Calculated properties

amorphous InGaZnO4 (cooled at 270 K/ps), O atom (of a hydroxyl; neighbours Zn at 2.08 Å (which has 4 O), In at 2.22 Å (6 O), In at 2.25 Å (6 O); H at 0.971 Å; 0.97 Å from the defect) at interstitial H (charge +1; as a hydroxyl; nearest metals In at 2.7 Å, Zn at 2.8 Å, In at 2.8 Å, In at 3.1 Å and In at 3.1 Å), 1 eV broadening, energy scale calibrated to ZnO's measured peak
functional: LAK with a full core hole on r2SCAN geometries
remark: not checked against measurements; a learned potential made the glass; includes a lasting rearrangement of the glass
O K-edge XANES peak height (absolute cross section, peak 1 of 2): 1.24 Mb
peak absorption cross section at the oxygen K edge (2nd peak out of 2): 1.12 Mb